DFT results

According to transition-state theory on r²SCAN+rVV10 (no better than guessing on published processes), the initial uptake of AlCl3 after the inhibitor butanethiol (100 Pa; a layer with a one-molecule gap in each cell wherever it stays) on bare Cu(111) versus methylated amorphous SiO2 (SiOCH model) with 2.8 Si-CH3 per nm² and 1.4 OH per nm² (partial pressure of the precursor: 10 Pa) (remark: this method missed its lab check on sticking probabilities; first steps on ideal surfaces, not a film's selectivity; one patch of a glass that a learned potential made; the limits are for a further step that takes 1 s or no time; the slab may have a lower form; this approach missed its lab check on selectivity; uptake on Cu(111) is rough) has a lower limit of log10 of the uptake-rate ratio Cu(111)/SiOCH at 150 °C of -5.2, a lower limit of log10 of the uptake-rate ratio Cu(111)/SiOCH at 250 °C of -7.3, an upper limit of log10 of the uptake rate on Cu(111) over that on SiOCH at 150 °C of -2.1 and an upper limit of log10 of the uptake rate on Cu(111) over that on SiOCH at 250 °C of -2.5.